DFT results

Crystal, Space group, Theory, Remark, Excess enthalpy over a mechanical mixture of P4/mmm Hf2TiRu and P4/mmm Hf2TiOs [meV atom⁻¹]
Hf8Ti4OsRu3, I4/mmm, r2SCAN, doubtful: the cell and its end members may not have kept one structure, -0.733